When a neutral Te atom on P's site in H-covered, 2×2-reconstructed InP(001) surface (one H adsorbed on each dimer, 1.39 nm² slab cell) is calculated with HSE06-D3(BJ)//r²SCAN+rVV10 (remark: r2SCAN+rVV10 missed its lab check; includes a rearrangement of the surface), the segregation energy from the ninth atomic layer to the top atomic layer (a covered site) (negative if favourable) is -0.20 eV.
We ran PBE0-D3(BJ)/SMD//B3LYP-D4 with no outer waters on the aqueous equilibrium [Ce(H2O)9]⁴⁺ + HPO4²⁻ ⇌ [Ce(H2PO4)(OH)(H2O)6]²⁺ + 2 H2O (ligand, in any protonation state: phosphate) (remark: the same calculation in ωB97M-V/SMD missed its lab check; the method's mean absolute error on like measurements is 8.8 log units) and found that its binding constant expressed as log10 K at 25 °C is 32.9.